Computed values

At the PBEsol level, Co5Te6(10-11) surface in R-3, rhombohedral (5.4-Å-thick slab) shows a work function of 4.5 eV.
At the r²SCAN level, a sheet of ZrI2 shows an ionization potential of 4.3 eV.
At the r2SCAN+D3(BJ)-ATM level, the (110) surface of Sc4AuGa3 in P4/mmm (11.8 Å film) (remark: doubtful: it includes the strain energy of another functional's geometry) shows a surface energy of 1.4 J/m².
At the r²SCAN level, the (110) surface of Ti4Fe5Ga in P4/mmm (4.1 Å film) (remark: doubtful) shows a density of states within about 0.2 eV of the Fermi level of 0.835 states/eV per atom, a spin polarisation near the Fermi level of -37.65 % and a largest spin moment on one atom of 2.489 μB.
At the HSE06 level, Rb2AgCoCl6(10-10) surface in P-3m1, trigonal (5.9-Å-thick slab) shows a calculated band gap of 2.6 eV.
According to PBEsol, the neutral bromine vacancy in a sheet of PtSe2Br2 (relative to the pure elements, supercell of 20 atoms) has a formation energy of 1.5 eV.
At the PBEsol+DMFT level, FeAlSi in I4mm, tetragonal shows a largest lasting moment of a d shell in the paramagnet of 0.622 μB and a largest instantaneous moment of a d shell of 1.694 μB.
At the LDA level, a sheet of Sn2O3 in C2/m (2 layers) shows a calculated smallest direct gap of 1.612 eV.
According to r2SCAN+rVV10+SOC, AgF2 in Pbcn, orthorhombic (remark: doubtful: it includes the strain energy of another functional's geometry) has a formation energy of -1.3 eV per atom. Experimentally, AgF2 (Pbca) has a formation enthalpy of -354 kJ/mol (298.15 K).
At the PBEsol level, a neutral Fe vacancy in Cr2FePt9 in P4/mmm (48-atom cell) shows a density of states within about 0.4 eV of the Fermi level of 1.092 states/eV per atom, a spin polarisation near the Fermi level of 35.65 %, a net spin moment of the cell of 34.15 μB and a largest spin moment on one atom of 3.338 μB.
At the r2SCAN+SOC level, TiPt2Cu(110) surface in P4/mmm, tetragonal (4.6-Å-thick slab) shows a work function of 4.8 eV.
According to r2SCAN+rVV10, a 2D sheet of MoSn4S10 in C2/m, monoclinic (2-layer slab) has a density of states within about 0.2 eV of the Fermi level of 0.147 states/eV per atom, a spin polarisation near the Fermi level of 97.90 % and a largest spin moment on one atom of 1.391 μB.